Calculated properties

Compound & Space group & Case & Functional & Remark & Result & lab value \\
\hline
3C-SiC & - & manganese-on-silicon substitution, substituted fraction x = 1/16 & HSE & - & calculated largest gap near E$_F$ 1.389 eV; calculated energy gap between occupied and unoccupied states 0.000 eV; total spin moment m$_s$ of the cell 3 μB; maximum atom-resolved spin moment 3.351 μB & undoped SiC (3C, F-43m): band gap 2.36 eV (300 K) \\
In$_2$Te & P-3m1 & (0001) face, 11.0 Å thick & WC & - & electronic density of states near the Fermi level (within about 0.2 eV) 0.394 states/eV per atom & - \\
Ta2WVS8 & P-6m2 & Bi substituting for Ta, 1 in 6 & HSE06+D3(BJ) & - & electronic density of states near the Fermi level (within about 0.4 eV) 0.175 states/eV per atom; spin polarisation near the Fermi level -7.79 %; maximum atom-resolved spin moment 1.192 μB & - \\
AuGaBrI$_3$ & P1 & - & HSE06+D3(BJ) & - & calculated minimum direct band gap 2.981 eV; directionally averaged hole effective mass (harmonic mean) 0.677 m₀ & - \\
CoNiB & Fdd2 & Fe substituting for Co, 1 in 8 & r2SCAN+rVV10 & - & electronic density of states near the Fermi level (within about 0.4 eV) 0.677 states/eV per atom; spin polarisation near the Fermi level -33.43 %; total spin moment m$_s$ of the cell 6.155 μB; maximum atom-resolved spin moment 2.356 μB & - \\
PtTa2S6 & C2/m & - & r2SCAN+D3(BJ) & - & lattice parameter a 11.87 Å; length of lattice vector b 3.273 Å; lattice parameter c 9.951 Å & - \\
Na$_6$TeSeH$_2$ & Fm-3m & - & PBEsol+D3(BJ) & - & average electron effective mass 0.29 m₀ & - \\
delta-Cr & - & substitutional niobium impurity (14-fold site), substituted fraction x = 1/32 & r²SCAN & - & electronic density of states near the Fermi level (within about 0.4 eV) 0.712 states/eV per atom & - \\
NbMo5 & C2/m & Hf substituting for Nb, 1 in 6 & r2SCAN+SOC & - & electronic density of states near the Fermi level (within about 0.4 eV) 0.547 states/eV per atom & - \\
In$_4$GaAl$_2$As$_7$ & R3m & neutral vacant indium site (site 3 of 4), 42-atom simulation cell & r²SCAN & - & average outward displacement of the defect's nearest neighbors -0.340 Å; maximum host-atom displacement 0.372 Å & - \\
GeTe$_2$ & I-42d & boron-on-germanium substitution, substituted fraction x = 1/16 & GGA-PBEsol & - & substitution energy E$_{sub}$ 0.8 eV & - \\
ordered HgS$_{0.5}$Se$_{0.5}$ & I-42d & (110) face, 8.5 Å thick & LDA & - & electron affinity 4.9 eV & - \\
SiO$_2$ & P6$_3$22 & hydrogen-on-oxygen substitution (site 1 of 2), substituted fraction x = 1/24 & DD-r2SCANH & doubtful & calculated largest gap near E$_F$ 5.241 eV & undoped SiO2 (quartz, P3121): band gap 9.0 eV (approximate) \\
Au$_4$CuInSn$_6$ & R3 & platinum-on-gold substitution (site 1 of 4), substituted fraction x = 1/8 & GGA-PBEsol & - & substitution energy E$_{sub}$ -0.8 eV & - \\
SrAgZn$_2$In & Imm2 & - & GGA-PBEsol & - & V/N 22 Å³/atom & - \\
Cs$_2$N$_3$Br & P4/mbm & (100) face, 12.5 Å thick & HSE & - & calculated minimum direct band gap 4.857 eV & - \\
Pt8Ni & I4/mmm & (100) surface, 12.3 Å film & r²SCAN & - & magnetic moment 0.3 μB/atom & - \\
Sr2Ag2In & C2/c & (010) surface, 12.2 Å film & HSE12s & doubtful: it includes the strain energy of another functional's geometry & surface energy 0.7 J/m² & - \\
Co$_2$NiAl & R3m & (11-20) face, 6.4 Å thick & r²SCAN & - & calculated E$_g$ 0.0 eV & - \\
VW$_2$TaS$_8$ & P3m1 & neutral oxygen in an interstitial position, 36-atom simulation cell & HSE06+D3(BJ) & - & electronic density of states near the Fermi level (within about 0.4 eV) 0.096 states/eV per atom; spin polarisation near the Fermi level -12.46 %; total spin moment m$_s$ of the cell 5.716 μB; maximum atom-resolved spin moment 1.175 μB & - \\
CoNi$_5$ & Cmmm & - & GGA-PBEsol & - & electronic density of states near the Fermi level (within about 0.2 eV) 1.355 states/eV per atom; spin polarisation near the Fermi level -76.69 %; G$_{Hill}$ 115.0 GPa; isotropic Young's modulus in the Voigt–Reuss–Hill (VRH) scheme 296.0 GPa; maximum atom-resolved spin moment 1.753 μB; Poisson's ratio ν$_H$ in the Hill approximation 0.287 & - \\
LaTi$_2$Ga$_4$ & I4/mmm & (100) face, 3.4 Å thick & HSE & - & electronic density of states near the Fermi level (within about 0.2 eV) 1.227 states/eV per atom & - \\
Na$_3$Sr$_3$Sb$_2$Bi & P-62m & - & PET-OMat-S (machine-learned potential) & - & bulk elastic modulus 27 GPa & - \\
stannite Cu$_2$HgGeS$_4$ & I-42m & tantalum-on-germanium substitution, substituted fraction x = 1/4 & r²SCAN & doubtful & total spin moment m$_s$ of the cell 0.332 μB; maximum atom-resolved spin moment 0.160 μB & - \\
ordered Sc$_2$LiAl$_{0.5}$Ga$_{1.5}$ & Amm2 & - & PET-OMAD-S (machine-learned potential) & - & transverse elastic wave velocity in the polycrystal 3.038 km s⁻¹; Θ$_D$ (elastic) 376.7 K & - \\
V$_3$B$_2$ & P4/mbm & gold-on-vanadium substitution (12-fold site), substituted fraction x = 1/18 & GGA-PBEsol & - & electronic density of states near the Fermi level (within about 0.4 eV) 0.437 states/eV per atom & - \\
PdSeS & P3m1 & two-dimensional crystal, layer number N = 1 & rev-vdW-DF2 & doubtful & IP 5.7 eV & - \\
Ag$_2$HgGeTeS$_3$ & P1 & - & PET-OMAD-S (machine-learned potential) & - & E$_{form}$ -0.2 eV per atom & - \\
SrCu$_2$O$_3$ & Cmmm & selenium-on-oxygen substitution (6-fold site), substituted fraction x = 1/18 & PBEsol+DMFT & - & largest persistent d-electron local moment in the paramagnet 0.737 μB; maximum instantaneous local moment of a d shell 0.931 μB & - \\
CoFe & - & thin (110)-oriented layer, approximately 8 Å thick, with Ru on the outermost Fe sites & WC & - & magnetic moment 1.9 μB/atom & - \\
Zr$_4$AgZn & P4/mmm & - & GGA-PBEsol & - & electronic density of states near the Fermi level (within about 0.4 eV) 0.788 states/eV per atom & - \\
CuAu$_5$Sn$_4$ & I4 & (110) face, 11.8 Å thick & r²SCAN & - & electronic density of states near the Fermi level (within about 0.2 eV) 0.327 states/eV per atom & - \\